{"compound": "a-SiO₂ (4.1 OH/nm²)", "system": "reaction O-[C4H12NSi]* + WF6 → O-WF5* + [C4H12NSi]F at a full inhibitor layer of bis(dimethylamino)dimethylsilane (bound by SiMe2(NMe2)2 + H* → SiC4H12N* + C2H7N; 2.1 per nm²), less one molecule per cell,, 1.45 nm² cell", "method": "r²SCAN+rVV10", "remark": "one patch of a glass that a learned potential made; the reference layer relaxed to a lower form; the slab has a lower form", "d(Si–F) of the reacting pair at the TS [Å]": 1.89, "d(W–O) of the reacting pair at the TS [Å]": 2.12, "d(Si–O) of the reacting pair at the TS [Å]": 2.11, "d(W–F) of the reacting pair at the TS [Å]": 2.03}